Simulation summary

gas-phase reaction InMe2(GeH3) → InMe2 + GeH3 / PBE0-D3(BJ) (remark: not checked against measurements) / bond dissociation enthalpy at 298 K: 249.7 kJ/mol / reaction entropy at 298 K and 1 bar: 135 J/(mol K)
amorphous Al$_{2}$O$_{3}$ with 7.2×10¹⁴ OH/cm², isopropoxodimethylaluminium adsorbed on a full inhibitor layer of acetic acid (bound by AcOH + OH* → C2H3O2* + H2O; 5.4 per nm²), 1.11 nm² cell / transition-state theory on optB88-vdW//r2SCAN+rVV10 (remark: not checked against measurements; one patch of a glass that a learned potential made; the reference layer relaxed to a lower form; the slab has a lower form; with estimated vibrations) / Arrhenius activation energy of molecular desorption (250 °C): 1.44 eV / log10 of the rate constant of molecular desorption in s⁻¹ (150 °C): 5.6 / log10 of the rate constant of molecular desorption in s⁻¹ (250 °C): 8.9 / log10 of the rate constant of molecular desorption in s⁻¹ (350 °C): 11.1
oxygen vacancy (V_O) in a-InGaZnO$_{4}$, 168-atom sample no. 8, Fermi level at the conduction band minimum, against ½O2 / r²SCAN (remark: a learned potential made the glass; not checked against measurements; corrected for the glass's own relaxation) / formation energy at the most stable site (charge +2): 2.05 eV
amorphous indium zinc oxide (In:Zn = 1:3 in atomic ratio) with interstitial chlorine, at a site where it rests at charge -1 as a chloride ion, with Cl bonded to Zn at 2.42 Å, Zn at 2.48 Å, Zn at 2.49 Å, Zn at 2.65 Å, Fermi level at the conduction band minimum, against ½Cl2 / HSE (remark: a learned potential made the glass; not checked against measurements; one site in one model) / formation energy (charge -1): -0.11 eV
gaseous Rh(EtCp)(CO)2⁺, doublet, cation of: dicarbonyl(ethylcyclopentadienyl)rhodium / ωB97X-D3(BJ) / zero-point energy: 4.319 eV
SiCl$_{2}$N(CH$_{3}$)$_{2}$* dissociation to SiClN(CH$_{3}$)$_{2}$* + Cl* on Ni-terminated δ-Ni$_{2}$Si(100) (cell axes ordered b < a < c) / optB88-vdW//rev-vdW-DF2 (remark: not checked against measurements) / reaction energy (each species adsorbed separately): -0.09 eV
reaction [Sc(OH)$_{3}$(H$_{2}$O)$_{3}$] (distorted octahedral, S = 0) → [Sc(OH)$_{3}$(H$_{2}$O)$_{2}$] (trigonal bipyramidal, S = 0) in water, balanced by liquid water / LC-ωPBE-D3(BJ)/SMD//B3LYP-D4 with no outer waters (remark: not checked against measurements) / standard Gibbs energy change at 25 °C: 8.0 kJ/mol
amorphous mixed oxide of indium, gallium and zinc in the atomic proportions 2:1:1, O atom (bonded to 1 In and 1 Ga; to 1 In and 2 Ga without the defect; 1.69 Å from the defect) at an O vacancy holding two H (charge +2; as one H on metal and a hydroxyl; the missing O was bonded to 2 Ga and 1 Zn; nearest metals Ga at 1.8 Å, Ga at 1.9 Å, Zn at 2.1 Å, Ga at 2.5 Å and Ga at 3.7 Å) / LAK on r2SCAN geometries (remark: such values missed their lab check; a learned potential made the glass) / quadrupole coupling C_Q of ¹⁷O: -4.44 MHz
a single W adatom on Mo(110) with In in a quarter of its top layer / RPBE (remark: not checked against measurements; the added element's arrangement is assumed) / hopping diffusion barrier in the easiest direction: 2.126 eV / barrier for exchange with a surface atom: 2.074 eV
polar o-phase of Hf$_{0.5}$Zr$_{0.5}$O$_{2}$ (Pca2₁), (011) film at -3% biaxial strain, one quasi-random Hf16Zr16O64 cell / r2SCAN+rVV10 / density: 8.535 g/cm³ / effective polar phonon frequency: 323 cm-1
HZO (HfZrO$_{4}$) (#7), fluorine incorporated on the oxygen sublattice (F$_{O}$), polar orthorhombic phase, Hf and Zr in alternate (001) planes, charge -1, on the O site with 2 Zr at 2.03 to 2.16 Å and 1 Hf at 2.13 Å, atom: F with 2 Zr at 2.21 to 2.24 Å, 1 Hf at 2.26 Å and 6 O at 2.44 to 2.84 Å, part of the defect / r²SCAN / Bader charge of F (ground state): -0.81 e
a free-standing (111) film of 6 cation layers cut from monoclinic (P21/c) HfO2, bare / r2SCAN+rVV10 (remark: not checked against measurements) / spacing between cation layers 1 and 2 (counted from the surface, mean of both faces): 2.803 Å / spacing between cation layers 2 and 3 (counted from the surface, mean of both faces): 2.814 Å / spacing between cation layers 3 and 4 (counted from the surface, mean of both faces): 2.814 Å